Computed values

crystal & case & theory & remark & result \\
\hline
titanium-doped HfO$_2$ in the polar Pca2_1 phase, Ti on 18.8% of cation sites & 0 GPa, Hf$_{26}$Ti$_6$O$_{64}$ quasirandom supercell, single configuration, single domain, 1-axis on the long axis, 3-axis on the polarization vector as defined from cubic fluorite & DFT (PBEsol) & not checked against measurements; uncertain, as one strain is very soft; functionals disagree widely & piezoelectric constant d33 -2.5 pm/V \\
wurtzite AlN alloyed with Hf at 2.08% of the metal sites and C at 2.08% of the non-metal sites & zero external stress, random alloy modelled by one Al$_{47}$HfCN$_{47}$ SQS, no domain walls & HSE06 hybrid DFT & the same calculation in r2SCAN+rVV10 missed its lab check & piezoelectric constant d33 6.3 pm/V; piezoelectric constant d31 -2.5 pm/V; piezoelectric constant d15 -2.5 pm/V; piezoelectric constant d33,f of a clamped film (along c) 4.77 pm/V \\
titanium-doped Hf$_{0.5}$Zr$_{0.5}$O$_2$ in the polar Pca2_1 phase, Ti on 18.8% of cation sites & 0 GPa, Hf$_{13}$Zr$_{13}$Ti$_6$O$_{64}$ quasirandom supercell, single configuration, single domain, 1-axis on the long axis, 3-axis on the polarization vector as defined from cubic fluorite & r2SCAN meta-GGA & not checked against measurements; uncertain, as one strain is very soft & piezoelectric constant d33 -4.9 pm/V; piezoelectric constant d31 -24.8 pm/V; piezoelectric constant d32 -2.6 pm/V; piezoelectric constant d15 -20.4 pm/V; piezoelectric constant d24 5.7 pm/V \\
wurtzite-structure AlN containing 4.17 at.% lithium and 8.33 at.% hafnium relative to total cations & zero external stress, random alloy modelled by one Al$_{42}$Hf$_4$Li$_2$N$_{48}$ SQS, no domain walls & DFT-LDA & the same calculation in r2SCAN+rVV10 missed its lab check & piezoelectric constant d33 9.9 pm/V; piezoelectric constant d31 -3.9 pm/V; piezoelectric constant d15 -3.3 pm/V; piezoelectric constant d33,f of a clamped film (along c) 6.72 pm/V \\
wurtzite AlN with Ga on 12.5% of the cation sites and Y on 12.5% of the cation sites & stress-free, one quasi-random Al36Ga6Y6N48 cell, single domain & DFT (PBEsol) & the same calculation in r2SCAN+rVV10 missed its lab check & piezoelectric constant d33 9.4 pm/V; piezoelectric constant d31 -4.1 pm/V; piezoelectric constant d15 -4.6 pm/V; piezoelectric constant d33,f of a clamped film (along c) 6.09 pm/V \\
polar orthorhombic (Pca21) Hf0.5Zr0.5O2 with Gd on 3.12% of the cation sites, Sc on 3.12% of the cation sites and compensating vacancies on 1.56% of the O sites & stress-free, one quasi-random Hf15Zr15GdScO63 cell, single domain, axis 1 the long one and 3 along the polarization as counted from fluorite & HSE06 hybrid DFT & not checked against measurements & piezoelectric constant d33 -1.5 pm/V; piezoelectric constant d31 -3.1 pm/V; piezoelectric constant d32 -2.4 pm/V; piezoelectric constant d15 -3.0 pm/V; piezoelectric constant d24 6.3 pm/V; piezoelectric constant d33,f of a clamped film (along c) -3.06 pm/V \\
polar orthorhombic (Pca21) ZrO2 with Mn on 6.25% of the cation sites and compensating vacancies on 3.12% of the O sites & stress-free, one quasi-random Zr30Mn2O62 cell, single domain, axis 1 the long one and 3 along the polarization as counted from fluorite & DFT (PBEsol) & not checked against measurements & piezoelectric constant d33 -1.8 pm/V; piezoelectric constant d31 -2.0 pm/V; piezoelectric constant d32 -3.5 pm/V; piezoelectric constant d15 -2.8 pm/V; piezoelectric constant d24 9.6 pm/V; piezoelectric constant d33,f of a clamped film (along c) -3.60 pm/V \\
Zn-substituted wurtzite GaN, 6.25% on cation sites, with 2.08% of N sites vacant to compensate & zero external stress, random alloy modelled by one Ga$_{45}$Zn$_3$N$_{47}$ SQS, no domain walls & DFT (PBEsol) & the same calculation in r2SCAN+rVV10 missed its lab check & piezoelectric constant d33 3.0 pm/V; piezoelectric constant d31 -1.5 pm/V; piezoelectric constant d15 -3.5 pm/V; piezoelectric constant d33,f of a clamped film (along c) 2.22 pm/V \\
w-Ga$_{0.75}$Sc$_{0.25}$N:Y with Y at 12.5% of cation sites & zero external stress, random alloy modelled by one Ga$_{30}$Sc$_{12}$Y$_6$N$_{48}$ SQS, no domain walls & r2SCAN+rVV10 & this method missed its lab check & piezoelectric constant d33 20.9 pm/V; piezoelectric constant d31 -8.0 pm/V; piezoelectric constant d15 -3.5 pm/V; piezoelectric constant d33,f of a clamped film (along c) 11.24 pm/V \\
gadolinium- and germanium-doped Pca2_1 Hf$_{0.5}$Zr$_{0.5}$O$_2$ with the two dopants on 12.5% and 6.25% of the cation sites respectively and 3.12% of the O sites vacant for charge compensation & 0 GPa, Hf$_{13}$Zr$_{13}$Gd$_4$Ge$_2$O$_{62}$ quasirandom supercell, single configuration, single domain, 1-axis on the long axis, 3-axis on the polarization vector as defined from cubic fluorite & DFT (PBEsol) & not checked against measurements & piezoelectric constant d33 -1.6 pm/V; piezoelectric constant d31 1.4 pm/V; piezoelectric constant d32 -1.9 pm/V; piezoelectric constant d15 6.6 pm/V; piezoelectric constant d24 16.9 pm/V; piezoelectric constant d33,f of a clamped film (along c) -1.82 pm/V \\
polar o-Hf$_{0.5}$Zr$_{0.5}$O$_2$ with 6.25% of the cations replaced by Be and 3.12% of the O sites left vacant as compensation & 0 GPa, Hf$_{15}$Zr$_{15}$Be$_2$O$_{62}$ quasirandom supercell, single configuration, single domain, 1-axis on the long axis, 3-axis on the polarization vector as defined from cubic fluorite & DFT-LDA & not checked against measurements & piezoelectric constant d33 -0.8 pm/V; piezoelectric constant d31 0.3 pm/V; piezoelectric constant d32 -2.1 pm/V; piezoelectric constant d15 1.7 pm/V; piezoelectric constant d24 12.2 pm/V; piezoelectric constant d33,f of a clamped film (along c) -1.48 pm/V \\
N-substituted o-Hf$_{0.5}$Zr$_{0.5}$O$_2$ (Pca2₁, polar) with N on 3.12% of anion sites and compensating vacancies on 1.56% of O sites & 0 GPa, Hf$_{16}$Zr$_{16}$O$_{61}$N$_2$ quasirandom supercell, single configuration, single domain, 1-axis on the long axis, 3-axis on the polarization vector as defined from cubic fluorite & HSE06 hybrid DFT & not checked against measurements & piezoelectric constant d33 -0.9 pm/V; piezoelectric constant d31 -3.2 pm/V; piezoelectric constant d32 -1.9 pm/V; piezoelectric constant d15 -2.8 pm/V; piezoelectric constant d24 6.5 pm/V; piezoelectric constant d33,f of a clamped film (along c) -2.41 pm/V \\
wurtzite Zn$_{0.67}$Mg$_{0.33}$O doped with Zr (2.08% of cation sites), charge-compensated by cation vacancies (2.08% of cation sites) & zero external stress, random alloy modelled by one Zn$_{30}$Mg$_{16}$ZrO$_{48}$ SQS, no domain walls & r2SCAN meta-GGA & the same calculation in r2SCAN+rVV10 missed its lab check & piezoelectric constant d33 25.9 pm/V; piezoelectric constant d31 -10.1 pm/V; piezoelectric constant d15 -9.1 pm/V; piezoelectric constant d33,f of a clamped film (along c) 11.91 pm/V \\
wurtzite Al$_{0.67}$Sc$_{0.33}$N doped with Hf (6.25% of cation sites), charge-compensated by cation vacancies (2.08% of cation sites) & zero external stress, random alloy modelled by one Al$_{28}$Sc$_{16}$Hf$_3$N$_{48}$ SQS, no domain walls & DFT-LDA & the same calculation in r2SCAN+rVV10 missed its lab check & piezoelectric constant d33 45.8 pm/V; piezoelectric constant d31 -15.9 pm/V; piezoelectric constant d15 -2.0 pm/V; piezoelectric constant d33,f of a clamped film (along c) 19.07 pm/V \\
polar orthorhombic (Pca21) Hf0.5Zr0.5O2 with Ti on 6.25% of the cation sites & stress-free, one quasi-random Hf15Zr15Ti2O64 cell, single domain, axis 1 the long one and 3 along the polarization as counted from fluorite & DFT (PBEsol) & not checked against measurements & piezoelectric constant d33 -2.4 pm/V; piezoelectric constant d31 -5.0 pm/V; piezoelectric constant d32 -2.7 pm/V; piezoelectric constant d15 -5.3 pm/V; piezoelectric constant d24 8.7 pm/V; piezoelectric constant d33,f of a clamped film (along c) -4.56 pm/V \\
polar o-HfO$_2$ with 18.8% of the cations replaced by Fe and 4.69% of the O sites left vacant as compensation & 0 GPa, Hf$_{26}$Fe$_6$O$_{61}$ quasirandom supercell, single configuration, single domain, 1-axis on the long axis, 3-axis on the polarization vector as defined from cubic fluorite & r2SCAN meta-GGA & not checked against measurements & piezoelectric constant d33 -2.5 pm/V; piezoelectric constant d31 -6.1 pm/V; piezoelectric constant d32 -1.9 pm/V; piezoelectric constant d15 -4.0 pm/V; piezoelectric constant d24 7.4 pm/V; piezoelectric constant d33,f of a clamped film (along c) -4.19 pm/V \\
polar o-ZrO$_2$ with 12.5% of the cations replaced by Sm and 3.12% of the O sites left vacant as compensation & 0 GPa, Zr$_{28}$Sm$_4$O$_{62}$ quasirandom supercell, single configuration, single domain, 1-axis on the long axis, 3-axis on the polarization vector as defined from cubic fluorite & HSE06 hybrid DFT & not checked against measurements; a more distorted form of the stress-free polar phase is lower & piezoelectric constant d33 -1.1 pm/V; piezoelectric constant d31 -1.1 pm/V; piezoelectric constant d32 -2.0 pm/V; piezoelectric constant d15 -0.9 pm/V; piezoelectric constant d24 10.6 pm/V; piezoelectric constant d33,f of a clamped film (along c) -2.03 pm/V \\
zirconium-doped HfO$_2$ in the polar Pca2_1 phase, Zr on 75% of cation sites & 0 GPa, Zr$_{24}$Hf$_8$O$_{64}$ quasirandom supercell, single configuration, single domain, 1-axis on the long axis, 3-axis on the polarization vector as defined from cubic fluorite & r2SCAN meta-GGA & not checked against measurements & piezoelectric constant d33 -1.8 pm/V; piezoelectric constant d31 -3.7 pm/V; piezoelectric constant d32 -2.6 pm/V; piezoelectric constant d15 -3.5 pm/V; piezoelectric constant d24 8.0 pm/V; piezoelectric constant d33,f of a clamped film (along c) -3.68 pm/V \\
wurtzite Zn$_{0.67}$Mg$_{0.33}$O doped with Y (8.33% of cation sites), charge-compensated by cation vacancies (4.17% of cation sites) & zero external stress, random alloy modelled by one Zn$_{26}$Mg$_{16}$Y$_4$O$_{48}$ SQS, no domain walls & DFT-LDA & the same calculation in r2SCAN+rVV10 missed its lab check & piezoelectric constant d33 23.5 pm/V; piezoelectric constant d31 -10.8 pm/V; piezoelectric constant d15 -14.1 pm/V; piezoelectric constant d33,f of a clamped film (along c) 9.87 pm/V \\
w-BeO:Mg with Mg at 50% of cation sites & zero external stress, random alloy modelled by one Be$_{24}$Mg$_{24}$O$_{48}$ SQS, no domain walls & HSE06 hybrid DFT & not checked against measurements & piezoelectric constant d33 22.6 pm/V; piezoelectric constant d31 -9.0 pm/V; piezoelectric constant d15 -2.1 pm/V; piezoelectric constant d33,f of a clamped film (along c) 11.70 pm/V \\
wurtzite Al$_{0.67}$Sc$_{0.33}$N doped with Hf (12.5% of cation sites), charge-compensated by cation vacancies (4.17% of cation sites) & zero external stress, random alloy modelled by one Al$_{24}$Sc$_{16}$Hf$_6$N$_{48}$ SQS, no domain walls & HSE06 hybrid DFT & the same calculation in r2SCAN+rVV10 missed its lab check; functionals disagree widely & piezoelectric constant d33 45.8 pm/V; piezoelectric constant d33,f of a clamped film (along c) 20.78 pm/V \\
o-ZrO$_2$ (Pca2₁, polar) & stress-free, single domain, axis 1 the long one and 3 along the polarization as counted from fluorite & HSE06 hybrid DFT & not checked against measurements & piezoelectric constant d33 -1.7 pm/V; piezoelectric constant d31 -4.2 pm/V; piezoelectric constant d32 -2.5 pm/V; piezoelectric constant d15 -3.9 pm/V; piezoelectric constant d24 7.2 pm/V; piezoelectric constant d33,f of a clamped film (along c) -3.56 pm/V \\
wurtzite GaN with Be on 18.8% of the cation sites and compensating vacancies on 6.25% of the N sites & stress-free, one quasi-random Ga39Be9N45 cell, single domain & DFT-LDA & the same calculation in r2SCAN+rVV10 missed its lab check & piezoelectric constant d33 3.2 pm/V; piezoelectric constant d31 -1.8 pm/V; piezoelectric constant d15 -3.4 pm/V; piezoelectric constant d33,f of a clamped film (along c) 2.21 pm/V \\
wurtzite AlN alloyed with Ti at 8.33% of the metal sites and C at 8.33% of the non-metal sites & zero external stress, random alloy modelled by one Al$_{44}$Ti$_4$C$_4$N$_{44}$ SQS, no domain walls & DFT (PBEsol) & the same calculation in r2SCAN+rVV10 missed its lab check & piezoelectric constant d33 8.9 pm/V; piezoelectric constant d31 -3.4 pm/V; piezoelectric constant d15 -2.6 pm/V; piezoelectric constant d33,f of a clamped film (along c) 6.24 pm/V \\
polar orthorhombic (Pca21) ZrO2 with Sr on 3.12% of the cation sites and Ta on 6.25% of the cation sites & stress-free, one quasi-random Zr29Ta2SrO64 cell, single domain, axis 1 the long one and 3 along the polarization as counted from fluorite & r2SCAN meta-GGA & not checked against measurements & piezoelectric constant d33 -1.9 pm/V; piezoelectric constant d31 -4.9 pm/V; piezoelectric constant d32 -2.8 pm/V; piezoelectric constant d15 -3.7 pm/V; piezoelectric constant d24 9.5 pm/V; piezoelectric constant d33,f of a clamped film (along c) -4.17 pm/V \\
Hf$_{0.5}$Zr$_{0.5}$O$_2$:(Sc,Ta) in the polar Pca2₁ phase, on 3.12% and 3.12% of cation sites respectively & 0 GPa, Hf$_{15}$Zr$_{15}$ScTaO$_{64}$ quasirandom supercell, single configuration, single domain, 1-axis on the long axis, 3-axis on the polarization vector as defined from cubic fluorite & DFT-LDA & not checked against measurements & piezoelectric constant d33 -2.9 pm/V; piezoelectric constant d31 -1.3 pm/V; piezoelectric constant d32 -2.2 pm/V; piezoelectric constant d15 -1.9 pm/V; piezoelectric constant d24 8.1 pm/V; piezoelectric constant d33,f of a clamped film (along c) -4.13 pm/V \\
polar orthorhombic (Pca21) Hf0.5Zr0.5O2 with La on 12.5% of the cation sites, Si on 6.25% of the cation sites and compensating vacancies on 3.12% of the O sites & stress-free, one quasi-random Hf13Zr13La4Si2O62 cell, single domain, axis 1 the long one and 3 along the polarization as counted from fluorite & DFT-LDA & not checked against measurements; functionals disagree widely & piezoelectric constant d33 5.0 pm/V; piezoelectric constant d33,f of a clamped film (along c) 2.88 pm/V \\
w-GaN:B with B at 20.8% of cation sites & zero external stress, random alloy modelled by one Ga$_{38}$B$_{10}$N$_{48}$ SQS, no domain walls & DFT (PBEsol) & the same calculation in r2SCAN+rVV10 missed its lab check; functionals disagree widely & piezoelectric constant d33 0.0 pm/V; piezoelectric constant d33,f of a clamped film (along c) -0.44 pm/V \\
wurtzite-structure ZnO containing 8.33 at.% sodium and 8.33 at.% aluminum relative to total cations & zero external stress, random alloy modelled by one Zn$_{40}$Na$_4$Al$_4$O$_{48}$ SQS, no domain walls & r2SCAN meta-GGA & the same calculation in r2SCAN+rVV10 missed its lab check & piezoelectric constant d33 13.1 pm/V; piezoelectric constant d31 -6.1 pm/V; piezoelectric constant d15 -12.1 pm/V; piezoelectric constant d33,f of a clamped film (along c) 6.61 pm/V \\
lanthanum- and scandium-doped Pca2_1 Hf$_{0.5}$Zr$_{0.5}$O$_2$ with the two dopants on 3.12% and 3.12% of the cation sites respectively and 1.56% of the O sites vacant for charge compensation & 0 GPa, Hf$_{15}$Zr$_{15}$LaScO$_{63}$ quasirandom supercell, single configuration, single domain, 1-axis on the long axis, 3-axis on the polarization vector as defined from cubic fluorite & HSE06 hybrid DFT & not checked against measurements & piezoelectric constant d33 -1.6 pm/V; piezoelectric constant d31 -3.6 pm/V; piezoelectric constant d32 -2.5 pm/V; piezoelectric constant d15 -3.9 pm/V; piezoelectric constant d24 5.8 pm/V; piezoelectric constant d33,f of a clamped film (along c) -3.40 pm/V \\
wurtzite Zn$_{0.67}$Mg$_{0.33}$O with 8.33% of the anions replaced by Se & zero external stress, random alloy modelled by one Zn$_{32}$Mg$_{16}$O$_{44}$Se$_4$ SQS, no domain walls & DFT (PBEsol) & the same calculation in r2SCAN+rVV10 missed its lab check & piezoelectric constant d33 14.1 pm/V; piezoelectric constant d31 -6.6 pm/V; piezoelectric constant d15 -11.7 pm/V; piezoelectric constant d33,f of a clamped film (along c) 7.41 pm/V \\
lanthanum- and silicon-doped Pca2_1 Hf$_{0.5}$Zr$_{0.5}$O$_2$ with the two dopants on 6.25% and 3.12% of the cation sites respectively and 1.56% of the O sites vacant for charge compensation & 0 GPa, Zr$_{15}$Hf$_{14}$La$_2$SiO$_{63}$ quasirandom supercell, single configuration, single domain, 1-axis on the long axis, 3-axis on the polarization vector as defined from cubic fluorite & HSE06 hybrid DFT & not checked against measurements & piezoelectric constant d33 -1.4 pm/V; piezoelectric constant d31 -3.1 pm/V; piezoelectric constant d32 -2.6 pm/V; piezoelectric constant d15 0.1 pm/V; piezoelectric constant d24 9.6 pm/V; piezoelectric constant d33,f of a clamped film (along c) -3.20 pm/V \\